r2SCAN predicts that Cr9S14 (P6/m) has a theoretical E_g of 0.00 eV. HSE06 gives barium trititanate (C2/c) a theoretical E_g of 4.13 eV. r2SCAN predicts that Mg16Hf15ReB64 (P6/mmm) has a theoretical E_g of 0.00 eV. r2SCAN gives SrPdSe (F-43m) a theoretical E_g of 0.12 eV.